According to PBEsol on rescaled r²SCAN geometries, the substitutional F-F pair on Cu sites in copper (space group Fm-3m, #225) (108-site supercell, 5.12 Å apart, on lattice sites 4.37 Å apart, sharing no host neighbours) (remark: the same calculation in r2SCAN missed its lab check on indium's pairs in Cu and Ag) has an E_b (positive if bound) of 0.012 eV.
According to TASK, interstitial hydrogen near the interface between GeO2 and Ge(001) (d = 1.7 Å from interface 1 into a-GeO2, bonding: 1 O (q = +1), 1 H (q = -1)) (remark: one site in one model; one charge is only metastable; its rebonding leaves an atom further out short of a bond; the defect moves or rebonds away from this site; the H stays a proton, with its electrons on the stack's own atoms; its depth differs with its charge; the same calculation in HSE06 missed its lab check) has an E_t − E_v (0/-1), Ge of -0.74 eV.
At the ωB97M-V//r²SCAN+rVV10 level, the reaction AlBr3* → Al vacancy + AlBr3(g) at a top Al atom (originally bonded to 5 F) on α-AlF3(01-12) at its fivefold site (1.92 nm² cell) (remark: not checked against measurements; a state may be metastable) shows a desorption energy of the etching product of 2.78 eV.
At the r²SCAN+rVV10 level, the etch step Cl2(g) → Cl (on 1 Al) + Cl (on 1 O) (Cl2 breaking its Cl-Cl bond) on clean α-Al2O3(0001) surface (periodic surface cell, 1.37 nm² in area) (remark: not checked against measurements) shows an adsorption energy before reaction (negative if bound) of -0.67 eV and a ΔE_rxn (separated reactants → product) of -0.96 eV.
According to r²SCAN+rVV10 on rescaled rev-vdW-DF2 geometries, O in place of one Si atom in the top plane of the Ru/Si-terminated CsCl-type RuSi(110) surface (O does not stay on-site when relaxed) (remark: the same calculation in rev-vdW-DF2 missed its lab check on pure metals; metastable, as the impurity lies lower away from the site) has a substitutional formation energy E_f (μ_O from gaseous H2O minus H2, μ_Si from bulk solid Si) of 2.12 eV and a ΔE_seg (this site minus the equivalent site at 4.2 Å depth) of -1.43 eV.
According to r²SCAN on r²SCAN+rVV10 geometries, a surface Ni atom (bonded to 5 Si, and to Al of the adsorbate; 0.1 Å below the adsorbate-free surface's top heavy atom) beside intact adsorbed AlMe2Cl on pristine NiSi(010) in the Pnma setting with b as the smallest lattice parameter (adsorption density 0.89 nm⁻²) (remark: the thin slab distorts; the surface is metastable, as it has a lower form; at best metastable, as a reacted form is lower) has a Ni Bader charge (ground state) of -0.70 e and a Bader charge of Ni with the core hole (hole charge included) of -0.28 e.
According to transition-state theory on rev-vdW-DF2//r²SCAN+rVV10, the reaction GeH4(g) → GeH3* + H* (dissociative adsorption) at the two atoms of one dimer (bare Si and bare Si) on clean Si(001)-2×1 having a lone germanium atom in the subsurface position just under the site (slab model with a 2.36 nm² lateral cell) (remark: r2SCAN+rVV10 missed its lab check on barriers) has a log10(k/s⁻¹) from the adsorbed state at 800 °C of 10.6 and a log10(k/s⁻¹) from the adsorbed state at 1000 °C of 10.8.
At the DFT-r2SCAN level, H interstitial in a Mo(110)/monoclinic HfO2(010)/Mo(110) stack (3.2 Å deep in the electrode from interface 1, areal density 9.4×10¹³ cm⁻²) (remark: one site in one model; only its sign was checked against measurements) shows a ΔΦ_e, positive for increasing effective work function of -0.03 eV.
According to r²SCAN molecular dynamics, one impact of a neutral 6.8 eV Xe atom on adsorbate-free Pt(111) (incident axis tilted 45° from the surface normal, two top-layer Pt atoms 0.92 and 1.05 Å off axis, slab T = 0 K, depth from the top host atom (+ below, − above)) (remark: one trajectory, not a mean) has a kinetic energy of the projectile at t = 123.1 fs of 2.40 eV, a kinetic energy of the projectile at t = 140.4 fs of 2.60 eV, a kinetic energy of the projectile at t = 199.7 fs of 3.45 eV, a kinetic energy of the projectile at t = 228.5 fs of 3.49 eV, a kinetic energy of the projectile at t = 257.2 fs of 3.46 eV and a kinetic energy of the projectile at t = 315.1 fs of 3.40 eV.
According to r²SCAN+rVV10, the reaction Si-O + H2O → Si-OH + H-O of one molecule with one Si-O bond in a-La2Si2O7 (at one 1.62 Å bond selected for low product energy, attacked Si coordinated by 4 O, leaving O by 1 Si and 2 La, its other bonds at 100° and 145° to the breaking bond) (remark: not checked against measurements; a learned potential made the glass; other bonds change too; the search is unsure in glasses with a metal) has an energy of the pre-reaction complex relative to the gas-phase molecule and the bare glass of -0.62 eV.
According to rev-vdW-DF2, the dissociation of an adsorbed C6 chain into 2 adsorbed CCC fragments on the Ru(10-15) surface (chain-C6: a chain of bare carbon atoms) has a TS bond distance of the cleaving C–C bond of 1.99 Å, a magnitude of the imaginary frequency at the transition state in the rigid-slab approximation of 469 cm-1, a net adsorbate charge at the transition state from Bader analysis of -1.93 e and a zero-point vibrational energy correction to the forward reaction barrier of -0.07 eV.
At the rev-vdW-DF2 level, the reaction RhCp(CO)2(g) + 3/2 SiH2Cl2(g) → RhSi(s) + CpH(g) + 1/2 SiCl2(g) + 2 CO(g) + 2 HCl(g) (remark: this method missed its lab check, putting depositions too far uphill) shows a ΔE_el for the reaction of 1.84 eV, a Gibbs free energy of reaction at 200 °C and 1 bar partial pressure of each gas of -0.20 eV, a Gibbs free energy of reaction at 300 °C and 1 bar partial pressure of each gas of -0.60 eV and a Gibbs free energy of reaction at 400 °C and 1 bar partial pressure of each gas of -0.99 eV.
At the PBEsol + Boltzmann transport level, Al-terminated θ-CuAl2(110) under a thin melt-quenched SiO2 layer deposited with about 4 extra O atoms per nm² (layer of 43 atoms per nm², mean of 2 samples, cut with its top layer 1.35 Å above the next (Al) layer, termination variant 1, 163 Å² surface cell) (remark: the same calculation in r2SCAN missed its lab check on pure metals; a learned potential made the layer) shows a degree of diffuse electron scattering, 1 - p (0 when purely specular) of 0.738, a surface-scattering contribution to the resistivity–thickness product per surface, thick-film limit, averaged over current directions of 9.22 μΩ cm nm, a resistivity size-effect coefficient per surface, Δρ × t, thick-film limit, transport along [001] of 8.28 μΩ cm nm and a resistivity size-effect coefficient per surface, Δρ × t, thick-film limit, transport along [1-10] of 10.17 μΩ cm nm.
According to DFT-r2SCAN, a regular arsenic-arsenic bond near the interface of Al2O3 with the arsenic-terminated (001) face of In0.5Ga0.5As (1.2 Å into the In0.5Ga0.5As from interface 1, the upper As-terminated (001) face of In0.5Ga0.5As against Al2O3, total charge 0, reaction: among the atoms of As-As + HF, a step that breaks As-As, Al-O and F-H and forms As-As, As-H, Al-F and Al-F) (remark: one path at one site in one model; a more direct path may be much lower; an end point may not be fully relaxed; the path dips below its start; only H's modes are counted, with one too many at the saddle; not checked against measurements) has a change in forward barrier height due to zero-point energy, for hydrogen of -0.026 eV, a ZPE correction to the forward barrier (D) of -0.019 eV, a zero-point vibrational energy correction to the reverse activation barrier, ordinary hydrogen (¹H) of 0.030 eV, a zero-point energy correction to the reverse barrier for deuterium of 0.021 eV, a change in reaction energy due to zero-point energy, for hydrogen of -0.057 eV and a ZPE correction to the reaction energy (D) of -0.040 eV.
At the LAK on r²SCAN geometries level, an O atom (of a hydroxyl; neighbours Zn at 1.96 Å (which has 5 O), Zn at 2.10 Å (4 O), In at 2.25 Å (5 O); H at 0.978 Å; 0.98 Å from the defect) at interstitial H (charge -1; as a hydroxyl; nearest metals Zn at 2.4 Å, In at 2.6 Å, In at 2.6 Å, Zn at 2.8 Å and In at 3.2 Å) in amorphous InGaZnO4 (remark: such values missed their lab check; a learned potential made the glass; it may ionize in a larger cell; metals trap two of the electrons, and in HSE06 such forms are almost never as stable as charge +1; includes a lasting rearrangement of the glass) shows a NQCC C_Q for ¹⁷O of -5.73 MHz and a quadrupole asymmetry parameter η of 0.28.
According to DD-PBE0 on HSE06 geometries, a nitrogen monovacancy next to a titanium-on-silicon substitution in β-silicon nitride (charge 0, spin 1/2, on the N site with 3 Si at a mean 1.73 Å, about Cs symmetry, nucleus: Si with 3 N at 1.73 to 1.77 Å, 2.66 Å from the atom with the most spin) (remark: the isotropic part lacks core polarization) has an isotropic part of the ²⁹Si hyperfine tensor of -116 MHz and an axial component b of the ²⁹Si hyperfine tensor (A∥ = a + 2b) of -11.5 MHz.
According to r²SCAN+rVV10//rev-vdW-DF2, TiCpCl3 adsorbed on Si-terminated C49-TiSi2(021) (axes a < c < b) (remark: the same calculation in rev-vdW-DF2 missed its lab check) has a binding energy to the surface (negative if bound) of -0.74 eV and a formation energy relative to Ti(s), CH4(g), HCl(g) and H2(g) of 0.83 eV.
At the ωB97M-V//r²SCAN+rVV10 with a CCSD(T) cluster correction level, the ligand transfer F* + AlCl(CH3)2 → CH3* + AlFCl(CH3), which hands CH3 to a top Si atom (originally bonded to 3 O and 1 F) on non-crystalline SiO2 with 4.1 F atoms per square nanometre (periodic surface cell, 1.45 nm² in area) (remark: r2SCAN+rVV10 missed its lab check on barriers; a higher saddle may lie on the way; one patch of a glass that a learned potential made) shows an activation energy E_a, referenced to the adsorbed state of 1.39 eV, a saddle-point energy relative to the separated reactants of 0.62 eV, a reverse activation energy from the adsorbed products of 1.88 eV and an overall energy barrier, desorption included (largest energy rise from any state to any later state) of 1.39 eV.
At the r²SCAN-D4//ωB97X-D3(BJ) level, the gas-phase dissociative electron attachment e⁻ + HfCl4(PMe3) → HfCl3(PMe3)⁻ + Cl (remark: not checked against measurements; a ground state's spin is unsure) shows a reaction threshold energy from thermochemistry at 0 K of 4.51 eV.
At the optB88-vdW//rev-vdW-DF2 level, the reaction MoO(NH2)Cl2* → MoO(NH)Cl2* + H* on Mo/N-terminated β-Mo2N(001) (remark: this method puts whole depositions too far uphill) shows a reaction energy relative to isolated adsorbed species, without coadsorbate interactions of 0.20 eV.
According to B2GP-PLYP-D3(BJ)//ωB97X-D3(BJ), the gas-phase dissociative ionization e⁻ + InMe2(OSiMe3) → InMe(OSiMe3)⁺ + CH3 + 2 e⁻ (remark: not checked against measurements) has a reaction threshold energy from thermochemistry at 0 K of 8.97 eV.
At the r²SCAN-D4//ωB97X-D3(BJ) level, the gas-phase DI process e⁻ + Co(SiH3)(CO) → 2e⁻ + Co(SiH3)⁺ + CO (remark: not checked against measurements) shows a reaction threshold energy from thermochemistry at 0 K of 9.46 eV.
At the DD-RSH-CAM level, a boron-on-aluminum substitution in ordered Ga0.125Al0.875N (space group Cm, #8) (ordered alloy, Wyckoff position 4b, coordinated by 4 N at an average distance of 1.89 Å) shows a (2+/0) defect level above the top of the valence band of 0.61 eV and a (2+/0) defect level below the bottom of the conduction band of 5.38 eV.
At the HISS level, interstitial hydrogen near the interface of SiO2 with Si0.5Ge0.5(001) pseudomorphically strained to Si (0.4 Å into the amorphous SiO2 from interface 1, bonded to 1 Si at charge +1, bonded to 1 Si at charge -1, Fermi level at the VBM of Si0.5Ge0.5, against H2 molecules) (remark: one site in one model; includes a wider rearrangement of the stack; not checked against measurements) shows a formation energy of the defect with charge q = -1 of 1.31 eV.